DFT results

CoSc2Zr (space group Pnma), (110) facet, no spin by GGA-PBEsol -> work function 3.71 eV
FeGa2Hf6 (space group P-62m), (10-10) facet by r²SCAN -> work function 3.91 eV
AuPd5Te (space group P4/mmm), (101) facet by r²SCAN -> work function 4.68 eV
Ge2Re (space group C2/m), (40-1) facet by RPBE -> work function 4.51 eV
Hf2OsRu (space group Fm-3m), (331) facet by r2SCAN+rVV10 -> work function 4.20 eV
BiS2Sc4 (space group Cmcm), (130) facet by r²SCAN -> work function 3.34 eV
La5Pt4 (space group C2/m), (001) facet by r²SCAN -> work function 2.68 eV
Nb3W5 (space group R-3m), (0001) facet by r²SCAN -> work function 3.61 eV
Mo4N3 (space group C2/m), (201) facet by r²SCAN -> work function 4.21 eV
B2NbNi2 (space group Pmmn), (112) facet by r²SCAN -> work function 4.22 eV
BiIn4Te3 (space group I4/mmm), (100) surface by RPBE -> work function 4.34 eV
Au7Ge4La3 (space group C2/m), (001) facet by r²SCAN -> work function 3.97 eV
A15 GeMo3, (310) facet by r²SCAN -> work function 4.35 eV
NaSe5Sn4 (space group I4/m), (100) facet by r2SCAN+rVV10 -> work function 4.49 eV
CoTa5 (space group C2/m), (11-2) facet by r²SCAN -> work function 4.66 eV
β1-trinickel silicide, (111) facet, no spin by r²SCAN -> work function 5.08 eV